{"compound": "amorphous InGaZnO4 of low density (4.75 g/cm³)", "system": "random atom, defect-free", "method": "HSE06 ΔSCF on r2SCAN geometries", "remark": "not checked against measurements; a learned potential made the glass", "core-level Ga 2p binding-energy shift (relative to its element's mean in the defect-free film, mean over 16 sites) [eV]": -0.18, "core-level Ga 2p binding-energy shift (relative to its element's mean in the defect-free film, lowest of 16 sites) [eV]": -0.69, "core-level Ga 2p binding-energy shift (relative to its element's mean in the defect-free film, highest of 16 sites) [eV]": 0.35, "scatter (1σ) of the core-level Ga 2p binding-energy shift (over 16 sites) [eV]": 0.28, "core-level In 3d binding-energy shift (relative to its element's mean in the defect-free film, mean over 16 sites) [eV]": -0.10, "core-level In 3d binding-energy shift (relative to its element's mean in the defect-free film, lowest of 16 sites) [eV]": -0.54}
{"compound": "anatase TiO2 with 1 Be for Ti and 1 interstitial Be in 16 formula units", "system": "lowest arrangement found, stress-free, space group P1, the ideal anatase cell's axes a ≤ b", "method": "DFT (PBEsol)", "remark": "the same calculation in PBEsol on the r2SCAN+rVV10 structure missed its lab check", "optical permittivity along a": 6.10, "optical permittivity along b": 6.49, "optical permittivity along c": 5.89}
{"compound": "InMe3 adsorbed on TiN(111), with a full layer of NH in the places of the next N", "system": "coverage 1.08 per nm², intact", "method": "r2SCAN+rVV10", "remark": "an idealized termination", "net Bader charge on the adsorbate [e]": -0.06, "work function change on adsorption [eV]": 0.98}
{"compound": "gas-phase reaction GaCl2(NMe2) → GaHCl2 + MeN=CH2", "method": "PBE0-D3(BJ)", "remark": "not checked against measurements", "activation enthalpy at 298 K (one step) [kJ/mol]": 180.5, "activation entropy at 298 K and 1 bar (one step) [J/(mol K)]": 1}
{"compound": "amorphous In2O3", "system": "O atom (bonded to 4 In; 2.63 Å from the defect) at an O vacancy holding two H (charge +2; as one H on metal and a hydroxyl; the missing O was bonded to 4 In; nearest metals In at 2.0 Å, In at 2.3 Å, In at 2.4 Å, In at 3.0 Å and In at 3.7 Å)", "method": "HSE06 on r2SCAN geometries", "remark": "such values missed their lab check; a learned potential made the glass", "quadrupole coupling C_Q of ¹⁷O [MHz]": 2.92}
{"compound": "wurtzite cadmium selenide", "space_group": "P6_3mc", "system": "Cd-site P (P(Cd))", "method": "r2SCAN+rVV10 with HSE06 band edges", "remark": "spin-orbit coupling matters here, and is left out; a charge may not be stable; an unsure finite-size correction", "transition level above valence band (+3/+2) [eV]": 0.23, "transition level below conduction band (+3/+2) [eV]": 1.35}
{"compound": "FeSi-type RuSi", "space_group": "P213", "system": "interstitial Mo, with the pure elements as reservoirs", "method": "hybrid DFT (HSE06)", "remark": "an unsure finite-size correction; a lower state may be missing; a hybrid suits this metal reservoir poorly; not checked against measurements", "formation energy with Fermi level in mid gap [eV]": 7.33, "most stable charge with Fermi level in mid gap [e]": 2, "formation energy with Fermi level at valence band top (charge +3) [eV]": 6.56, "formation energy with Fermi level at valence band top (charge +2) [eV]": 6.58}
{"compound": "the gas-phase reaction GeMe3Et → GeMe2Et + Me", "method": "a collision-limit estimate on ωB97M(2)//PBE0-D3(BJ)", "remark": "not checked against measurements", "log10 of an upper bound on the high-pressure rate constant in s⁻¹ (200 °C)": -19.1, "log10 of an upper bound on the high-pressure rate constant in s⁻¹ (300 °C)": -12.5, "log10 of an upper bound on the high-pressure rate constant in s⁻¹ (400 °C)": -7.9}
{"compound": "diamond cubic silicon", "space_group": "Fd-3m", "system": "Ta at an interstitial site (Ta(i)), net spin 3 μB at charge +2 and 2 μB at charge +1", "method": "DFT (r2SCAN)", "remark": "the spin is unsure", "mass-weighted displacement ΔQ between the charge states (+2/+1) [amu^½ Å]": 0.85, "largest displacement of an atom between the charge states (+2/+1) [Å]": 0.05}
{"compound": "Σ5 (210)[001] symmetric tilt CSL boundary in L1₂ Al3Sc with Al substituted by Ru", "system": "substituting on the most compressed Al site, one solute atom per 1.12 nm²", "method": "DFT (r2SCAN)", "remark": "not checked against measurements", "segregation energy from a substitutional site in bulk Al3Sc (negative if bound) [eV]": -0.30}
{"compound": "gas-phase silylation Ru(Me-amd)2(CO)2 + SiH4 → Ru(Me-amd)(SiH3)(CO)2 + HMe-amd", "system": "HMe-amd: N,N'-dimethylacetamidine, Me-amd: N,N'-dimethylacetamidinate", "method": "PW6B95-D3(BJ)//ωB97X-D3(BJ) (ωB97X-V for some structures)", "remark": "not checked against measurements", "reaction enthalpy at 298 K [kJ/mol]": 2.2}
{"compound": "short-circuited metal-ferroelectric-metal capacitor of P4mm PbZr0.5Ti0.5O3(001) with SrO-terminated SrNbO3(001) as the metal", "system": "17 cation planes thick, ending in (Zr,Ti)O2, ordered alloy, cubic perovskite SrNbO3 strained to fit the film, abrupt single-domain model, planes counted from the interface that the polarization points away from", "method": "r2SCAN+rVV10", "remark": "not checked against measurements", "out-of-plane polar cation-anion offset in cation plane 1 [Å]": 0.37, "out-of-plane polar cation-anion offset in cation plane 2 [Å]": 0.43, "out-of-plane polar cation-anion offset in cation plane 3 [Å]": 0.33, "out-of-plane polar cation-anion offset in cation plane 4 [Å]": 0.44, "out-of-plane polar cation-anion offset in cation plane 5 [Å]": 0.33, "out-of-plane polar cation-anion offset in cation plane 6 [Å]": 0.44}